Simulation summary

According to DFT-PBEsol, LaNi5Al2 in I4/mmm (remark: without LO-TO splitting) has a highest-frequency Γ mode without LO–TO splitting of 387 cm⁻¹. At the PET-MAD-S 1.6 (machine-learned potential) level, Fr2ZnF5 in P4/mmm (-1% [110] uniaxial strain) shows a frequency of the lowest Γ-point optical mode (negative values denote imaginary frequencies) of 39.11 cm⁻¹. According to PET-OMAD-S (machine-learned potential), LuGa2Ge2 in I4/mmm has a volume of 19.8 Å³/atom. According to PET-OMat-S (machine-learned potential), BaLiSi in P63/mmc (remark: doubtful: it relaxed to a cell whose proportions differ from the given one's by over 8%) has a frequency of the lowest Γ-point optical mode (negative values denote imaginary frequencies) of 62.84 cm⁻¹. According to HSE06+D3(BJ), ordered ZrS0.5SeTe0.5 in P3m1 (remark: without LO-TO splitting) has a highest-frequency Γ mode without LO–TO splitting of 324 cm⁻¹. According to DFT-PBEsol, Sr3Ca3GeO8 in C2/m has a frequency of the lowest Γ-point optical mode (negative values denote imaginary frequencies) of 74.31 cm⁻¹, an average electronic part of the relative permittivity of 3.704 and an orientationally averaged refractive index in the long-wavelength limit of 1.925. Experiment gives unstrained SiC (21R, R3m) a band gap of 2.86 eV (exciton energy gap, at 4.2 or 6 K). At the DFT-HSE06 level, 21R-SiC (+3.6% axial strain along [1-100] at fixed cross-section) shows a calculated band-gap energy of 2.52 eV. According to rVV10, Pt3TeSSe4 in Cm has a bulk modulus B of 51 GPa.